According to DFT-r2SCAN, Sc2Ni2In in P4/mbm has an enthalpy of formation of -0.53 eV/atom. At the HSE06, with the vacuum from r2SCAN+rVV10 level, the (0001) surface plane of rhombohedral As1 Cd1 N1 Th1 in R-3m, #166 shows a HSE06 depth of the valence band maximum below the vacuum level of 3.55 eV and a HSE06 electron affinity of the most stable surface of 2.41 eV. According to r2SCAN (Freysoldt), complex of four-coordinated F with neighboring Ge and Sr atoms in ZrO2 under Δμ(O) = −1.7 eV conditions has a thermal ionisation energy of the first trapped electron of 0.720 eV and an optical depth of the first trapped electron of 2.24 eV. At the r2SCAN+U, scaled to measurement level, tetragonal Cl2 Mg1 in I-42d, #122 shows a r²SCAN+U emission energy Eem of Mn²⁺ of 2.40 eV. At the r2SCAN+rVV10 level, orthorhombic Mo1 O8 V2 in Pmmn, #59 shows a magnetic moment per atom of 0.00 μ_B/atom. At the DFT-r2SCAN level, orthorhombic CaH2 shows an Eb (hydrogenic donor) of 149.06 meV, an effective donor Bohr radius aD of 4.4 Å and a static dielectric constant for point-charge screening of 10.9. At the DFT-r2SCAN level, cubic Ba1 H3 Na1 in Pm-3m, #221 shows an atomic volume of 15.3 Å3/atom. At the r2SCAN, quasi-harmonic to first order level, triclinic Au1 Na7 O14 Sc6 in P-1, #2 shows a r2SCAN-calculated average linear thermal expansivity at T = 300 K of 14.1 ppm/°C, a r2SCAN average linear TEC in the range 300–1000 K of 15.8 ppm/°C, a thermodynamic Gruneisen parameter γth at T = 300 K from the r2SCAN meta-GGA of 1.47 and a thermal pressure coefficient αK_T at 300 K calculated with r²SCAN of 4.14 MPa/K. According to the study of doping limits (r2SCAN+rVV10, against HSE06's band edges), orthorhombic Ba2 P2 Zn1 in Ibam, #72 has a p-type pinning energy relative to the VBM of -0.23 eV and an n-type Fermi-level limit below EC of 0.04 eV. According to r2SCAN+rVV10, trigonal Cs3 I9 Rh2 in P-3m1, #164 has an enthalpy of formation of -0.91 eV/atom. According to DFT-r2SCAN, γ-Cu9Al4 has an atomic volume of 12.3 Å3/atom. According to DFT-r2SCAN, rhombohedral F6 Nb1 Tl1 in R-3, #148 has a magnetic moment per atom of 0.00 μ_B/atom.